First-principles data

With r²SCAN, we obtain for tetragonal LaYCu₂O₂Te₂ (P4mm) a largest component of the Pockels tensor of 1.48 pm/V, a maximum electro-optic figure of merit n³r of 36.4 pm/V and a highest n³r normalized by the relative permittivity in the field direction of 2.13 pm/V.
With r²SCAN and r²SCAN+rVV10, we obtain for hexagonal Rb₂Te₂ (P6̄2m) a largest component of the Pockels tensor of 0.22 pm/V, a maximum electro-optic figure of merit n³r of 1.19 pm/V and a highest n³r normalized by the relative permittivity in the field direction of 0.26 pm/V.
With r²SCAN, we obtain for orthorhombic Ca₂AgBiS₄ (Fmm2) a largest component of the Pockels tensor of 63.8 pm/V, a maximum electro-optic figure of merit n³r of 1904 pm/V and a highest n³r normalized by the relative permittivity in the field direction of 58.1 pm/V.
Calculations on Rb3BiO3 (P213) with r²SCAN yield a largest component of the Pockels tensor of 0.09 pm/V, a maximum electro-optic figure of merit n³r of 0.49 pm/V, a highest n³r normalized by the relative permittivity in the field direction of 0.07 pm/V and a refr. index of 1.751.
With r²SCAN, we obtain for La2CuAlS5 (Cmc21) a largest component of the Pockels tensor of 1.78 pm/V, a maximum electro-optic figure of merit n³r of 34.6 pm/V and a highest n³r normalized by the relative permittivity in the field direction of 1.59 pm/V.
Calculations on monoclinic Ba₂Ti₆O₁₁N₂ (Cm) with r²SCAN yield a largest component of the Pockels tensor of 6.48 pm/V, a maximum electro-optic figure of merit n³r of 76.1 pm/V and a highest n³r normalized by the relative permittivity in the field direction of 2.06 pm/V.
With r²SCAN and r²SCAN+rVV10, we obtain for tetragonal BaSr₃Bi₂O (I4mm) a largest component of the Pockels tensor of 3.05 pm/V, a maximum electro-optic figure of merit n³r of 75.5 pm/V and a highest n³r normalized by the relative permittivity in the field direction of 4.54 pm/V.
With r²SCAN, we obtain for NaBH4 (P42/nmc) a largest component of the Pockels tensor of 0.00 pm/V, a maximum electro-optic figure of merit n³r of 0.00 pm/V and a highest n³r normalized by the relative permittivity in the field direction of 0.00 pm/V.
Calculations on stannite-type CuZn₂InSe₄ with r²SCAN yield a largest component of the Pockels tensor of 2.62 pm/V, a maximum electro-optic figure of merit n³r of 61.2 pm/V and a highest n³r normalized by the relative permittivity in the field direction of 5.48 pm/V.
With r²SCAN and r²SCAN+rVV10, we obtain for Bi3AlS6 (Cmc21) a largest component of the Pockels tensor of 9.44 pm/V, a maximum electro-optic figure of merit n³r of 317 pm/V and a highest n³r normalized by the relative permittivity in the field direction of 5.34 pm/V.
With r²SCAN, we obtain for monoclinic AuSiAs (C2) a largest component of the Pockels tensor of 2.67 pm/V, a maximum electro-optic figure of merit n³r of 238 pm/V and a highest n³r normalized by the relative permittivity in the field direction of 11.5 pm/V.
Calculations on cubic ordered Ga₀.₂₅Al₀.₇₅As (P4̄3m) with r²SCAN yield a largest component of the Pockels tensor of 1.56 pm/V, a maximum electro-optic figure of merit n³r of 41.8 pm/V, a highest n³r normalized by the relative permittivity in the field direction of 3.81 pm/V and a refr. index of 2.994. Experimentally, Ga0.25Al0.75As (alloy, F-43m) has a refractive index of 3.027 (film, at 1550 nm, m-line grating coupling).
Calculations on hexagonal ScGaO₃ (P6₃cm) with r²SCAN yield a largest component of the Pockels tensor of 1.41 pm/V, a maximum electro-optic figure of merit n³r of 11.8 pm/V and a highest n³r normalized by the relative permittivity in the field direction of 0.76 pm/V.
Calculations on triclinic CuAl₃Se₅ (P1) with r²SCAN yield a largest component of the Pockels tensor of 2.34 pm/V, a maximum electro-optic figure of merit n³r of 35.5 pm/V and a highest n³r normalized by the relative permittivity in the field direction of 4.18 pm/V.
Calculations on HgZn2S3 (Fdd2) with r²SCAN yield a largest component of the Pockels tensor of 5.98 pm/V, a maximum electro-optic figure of merit n³r of 97.8 pm/V and a highest n³r normalized by the relative permittivity in the field direction of 8.17 pm/V.
Calculations on triclinic ordered Ba₂SiTe₂.₅Se₁.₅ (P1) with r²SCAN and r²SCAN+rVV10 yield a largest component of the Pockels tensor of 1.14 pm/V, a maximum electro-optic figure of merit n³r of 17.1 pm/V and a highest n³r normalized by the relative permittivity in the field direction of 1.52 pm/V.
With r²SCAN, we obtain for LaSiBO5 (P31) a largest component of the Pockels tensor of 0.72 pm/V, a maximum electro-optic figure of merit n³r of 4.27 pm/V and a highest n³r normalized by the relative permittivity in the field direction of 0.40 pm/V.
With r²SCAN, we obtain for rhombohedral ordered Mg₀.₅Zn₀.₅Se₀.₅S₀.₅ (R3m) a largest component of the Pockels tensor of 1.60 pm/V, a maximum electro-optic figure of merit n³r of 18.0 pm/V and a highest n³r normalized by the relative permittivity in the field direction of 2.30 pm/V.
Calculations on cubic aluminium fluoride (Pm3̄m) with r²SCAN yield a largest component of the Pockels tensor of 0.00 pm/V, a maximum electro-optic figure of merit n³r of 0.00 pm/V and a highest n³r normalized by the relative permittivity in the field direction of 0.00 pm/V.
Calculations on tetragonal Y₂CrO₆ (I4̄2m) with r²SCAN yield a largest component of the Pockels tensor of 1.98 pm/V, a maximum electro-optic figure of merit n³r of 16.2 pm/V and a highest n³r normalized by the relative permittivity in the field direction of 1.59 pm/V.
With r²SCAN, we obtain for monoclinic LaMoO₄Br (Pc) a largest component of the Pockels tensor of 2.73 pm/V, a maximum electro-optic figure of merit n³r of 24.9 pm/V and a highest n³r normalized by the relative permittivity in the field direction of 1.55 pm/V.
Calculations on corderoite (Hg₃S₂Cl₂) with r²SCAN and r²SCAN+rVV10 yield a largest component of the Pockels tensor of 2.91 pm/V, a maximum electro-optic figure of merit n³r of 31.8 pm/V, a highest n³r normalized by the relative permittivity in the field direction of 2.52 pm/V and a refr. index of 2.221.
With r²SCAN, we obtain for α-tellurium dioxide a largest component of the Pockels tensor of 0.51 pm/V, a maximum electro-optic figure of merit n³r of 5.92 pm/V and a highest n³r normalized by the relative permittivity in the field direction of 0.30 pm/V.
With r²SCAN, we obtain for trigonal ordered Ge₀.₇₅Si₀.₂₅O₂ (P3₂21) a largest component of the Pockels tensor of 0.85 pm/V, a maximum electro-optic figure of merit n³r of 3.89 pm/V and a highest n³r normalized by the relative permittivity in the field direction of 0.71 pm/V.
Calculations on monoclinic AsSe₂ (C2) with r²SCAN and r²SCAN+rVV10 yield a largest component of the Pockels tensor of 20.4 pm/V, a maximum electro-optic figure of merit n³r of 715 pm/V and a highest n³r normalized by the relative permittivity in the field direction of 39.8 pm/V.
Calculations on monoclinic GaAl₂As₃ (Cc) with r²SCAN yield a largest component of the Pockels tensor of 1.73 pm/V, a maximum electro-optic figure of merit n³r of 47.9 pm/V and a highest n³r normalized by the relative permittivity in the field direction of 4.29 pm/V.
With r²SCAN, we obtain for Ca2TiO(PO4)2 (Cc) a largest component of the Pockels tensor of 34.9 pm/V, a maximum electro-optic figure of merit n³r of 248 pm/V and a highest n³r normalized by the relative permittivity in the field direction of 6.96 pm/V.
Calculations on tetragonal AgIn₄AlSe₈ (P4̄2m) with r²SCAN and r²SCAN+rVV10 yield a largest component of the Pockels tensor of 5.58 pm/V, a maximum electro-optic figure of merit n³r of 101 pm/V and a highest n³r normalized by the relative permittivity in the field direction of 9.42 pm/V.
Calculations on tetragonal copper(I) oxide (I4₁/amd) with r²SCAN yield a largest component of the Pockels tensor of 0.00 pm/V, a maximum electro-optic figure of merit n³r of 0.00 pm/V and a highest n³r normalized by the relative permittivity in the field direction of 0.00 pm/V.
Calculations on Ca5Zr3F22 (P21212) with r²SCAN yield a largest component of the Pockels tensor of 0.22 pm/V, a maximum electro-optic figure of merit n³r of 0.86 pm/V and a highest n³r normalized by the relative permittivity in the field direction of 0.09 pm/V.
Calculations on hexagonal BiTa₇O₁₉ (P6₃22) with r²SCAN yield a largest component of the Pockels tensor of 1.12 pm/V, a maximum electro-optic figure of merit n³r of 14.5 pm/V and a highest n³r normalized by the relative permittivity in the field direction of 0.34 pm/V.
With r²SCAN and r²SCAN+rVV10, we obtain for hexagonal platinum(IV) sulfide (P6₃mc) a largest component of the Pockels tensor of 5.17 pm/V, a maximum electro-optic figure of merit n³r of 108 pm/V and a highest n³r normalized by the relative permittivity in the field direction of 14.2 pm/V.